Simulation summary

Crystal, Case, Functional, Remark, Zero-point correction to the forward barrier (with hydrogen) [eV], Zero-point correction to the forward barrier (with deuterium) [eV], Zero-point correction to the reverse barrier (with hydrogen) [eV], Zero-point correction to the reverse barrier (with deuterium) [eV], Zero-point correction to the reaction energy (with hydrogen) [eV], Zero-point correction to the reaction energy (with deuterium) [eV]
Si dangling bond (Si₂Ge back-bonds) near the interface of HfO₂/SiO₂ with Si₀.₅Ge₀.₅(001) strained to the Si lattice, "0.6 Å into the Si0.5Ge0.5 from interface 4, the lower (001) face of Si0.5Ge0.5 against SiO2, total charge +1, reaction: Si-H + H in a bond of the channel → bare Si + H2", r2SCAN, one path at one site in one model; a lower spin state wasn't relaxed; only H's modes are counted; the same calculation in HSE06 missed its lab check, -0.076, -0.054, -0.031, -0.022, -0.045, -0.032